1. amorphous InGaZnO4 (cooled at 3 K/ps), In atom (bonded to 6 O at 2.05 to 2.25 Å), defect-free, quenched sample 4: r2SCAN with semicore states (remark: such values missed their lab check, which had only other elements; a learned potential made the glass) ¹¹⁵In NQCC (C_Q) 173 MHz
2. dissociative (e,2e) reaction of gas-phase RuF₂(CO)₂ leading to neutral RuF(CO)₂ and the F⁺ ion: CCSD(T)//ωB97X-D3(BJ) (remark: not checked against measurements; a ground state's spin is unsure) thermochemical reaction threshold ΔE(0 K) 20.63 eV